Simulation summary

SevenNet-l3i5+D3(BJ) (machine-learned potential) run on Cl6 Rb1 Sc1 Zn1 (space group P312) finished: arithmetic mean of the Voigt and Reuss shear moduli = 7.34 GPa, E_VRH = 19.60 GPa, c11 = 41.87 GPa, c12 = 21.24 GPa, c13 = 15.39 GPa, c33 = 17.11 GPa
HSE12 run on α-TiPd finished: frequency of the lowest Γ-point optical mode (negative values denote imaginary frequencies) = 81.46 cm^-1
PBEsol+D3(BJ) run on Ag1 In1 S4 Zn2 (space group I-42m) finished: frequency of the lowest Γ-point optical mode (negative values denote imaginary frequencies) = 50.81 cm^-1
DFT (PBEsol) run on anti-ThCr2Si2-type Er2BiO2 (space group I4/mmm) finished: net spin moment = 1.13 μ_B/atom